Simulation summary

Formula & Case & Functional & Remark & Result \\
\hline
β-Si3N4(0001) with 6.0 NH2 and 6.0 NH per nm² & band of the antisymmetric N-H stretch of hydrogen-bonded NH2 bonded to Hf and Si (one mode per cell) at the reacting site before the step N-HfCl3* + N2H4 → N-HfCl2(NHNH2)* + HCl (earlier: HfCl4 binds at N-H and loses Cl as HCl), 1.5 nm² cell & r2SCAN+rVV10 & not checked against measurements & infrared intensity per cell for polarization perpendicular to the surface 24 km/mol \\
amorphous HfO2 with 6.7 OH per nm² & band of the bend of OH bonded to two Hf (mixed with the antisymmetric Hf-O stretch of OH bonded to two Hf; the 5th highest in wavenumber of 6 such; 3 modes per cell) at the reacting site before the step O-H* + O-HfCl3* → (O)2HfCl2* + HCl (earlier: HfCl4 binds at O-H and loses Cl as HCl), 1.2 nm² cell & r2SCAN+rVV10 & not checked against measurements; one small patch, and a learned potential made the glass & infrared intensity per cell for polarization perpendicular to the surface 68 km/mol \\
Si(001)(2×1)-Cl & band of the symmetric Si-Cl stretch of Cl bonded to Si (mixed with the Ge-Si stretch of Si bonded to three Cl and Ge; one mode per cell) at the reacting site after the step SiCl2(g) + Cl* → SiCl3* (at a surface Ge atom next to Ge), 2.4 nm² surface cell & r2SCAN+rVV10 & not checked against measurements; the product may have lower forms & infrared intensity per cell for polarization perpendicular to the surface 20 km/mol \\
a-InGaZnO$_{4}$ terminated by OH at an areal density of 6.9 nm⁻² & band of the wag of SiH2 bonded to N and O (one mode per cell) at the reacting site before the step O-H* + O-SiH2(NHtBu)* → (O)2SiH2* + tBuNH2 (earlier: SiH2(NHtBu)2 binds at O-H and loses NHtBu as tBuNH2), 1.2 nm² surface cell & DFT-PBEsol & not checked against measurements; one small patch, and a learned potential made the glass; rough, from few k-points & sum of the two in-plane components of the infrared intensity per cell 410 km/mol \\
pristine Mo(110) & band of the in-plane vibration of H bonded to three Mo (the lower in wavenumber of 2 such; one mode per cell) at the reacting site before the step OMe* + H* → MeOH (earlier: MeOH dissociates at a bond to H), 1.1 nm² surface cell & rev-vdW-DF2 & not checked against measurements & infrared intensity per cell for polarization perpendicular to the surface 0.0 km/mol \\
(101)-oriented alpha-cristobalite SiO$_{2}$ with 4.9 Q3 Si-OH surface sites per nm² & band of the O-H stretch of weakly hydrogen-bonded OH bonded to Si (the lower in wavenumber of 2 such; 4 modes per cell) at the reacting site before the step O-H* + MoOCl4 → O-MoOCl3* + HCl, 1.6 nm² surface cell & DFT-PBEsol & not checked against measurements & infrared intensity per cell for polarization perpendicular to the surface 57 km/mol \\
SH/H-terminated Ge(100)-(2×1) (one of each per dimer, all SH on the same side of the dimer row) & band of the S-H stretch of SH bonded to Ge (mixed with the S-H stretch of weakly hydrogen-bonded SH bonded to Ge; 2 modes per cell) at the reacting site before the step S-H* + Hf(NMe2)4 → S-Hf(NMe2)3* + HNMe2, 1.3 nm² surface cell & r2SCAN+rVV10 & not checked against measurements & infrared intensity per cell for polarization perpendicular to the surface 0.0 km/mol \\
pristine Rh(111) & band of the bend of CH bonded to two C and Rh (mixed with the C-C stretch of CH bonded to two C and Rh; the 4th highest in wavenumber of 6 such; 2 modes per cell) at the reacting site before the step C5H5* + H* → CpH (earlier: CpH dissociates at a bond to H), 1.0 nm² surface cell & DFT-PBEsol & not checked against measurements & infrared intensity per cell for polarization perpendicular to the surface 0.1 km/mol \\